Computed values

r2SCAN+SOC gives Mo2Ti3HfC4N2 (space group C2, monoclinic) (remark: doubtful: it includes the strain energy of another functional's geometry) an energy relative to the composition-weighted average of Hf2MoC2N and Ti2MoC2N in their Imm2 forms of 6.644 meV/atom.